Calculations on Co5Fe in Cmmm with r2SCAN+rVV10 yield a cell volume per atom of 10.9 Å³/atom.